Crystal & Case & Method & Remark & Log10 of an upper bound on the high-pressure rate constant in s⁻¹ (200 °C) & Log10 of an upper bound on the high-pressure rate constant in s⁻¹ (300 °C) & Log10 of an upper bound on the high-pressure rate constant in s⁻¹ (400 °C) \\
\hline
the gas-phase reaction Cu(nacnac)(NH3) → Cu(nacnac) + NH3 & nacnac: N,N'-dimethyl-2,4-pentanediiminato & a collision-limit estimate on ωB97M(2)//PBE0-D3(BJ) & not checked against measurements & 8.6 & 10.1 & 11.1 \\